DFT results

crystal & theory & remark & thermochemical threshold energy at 0 K [eV] \\
\hline
the gas-phase ion-pair formation e⁻ + Si(nBu)Cl3 → SiCl3⁻ + nBu⁺ (rearranged) + e⁻ & r2SCAN-D4//ωB97X-D3(BJ) & not checked against measurements & 7.96 \\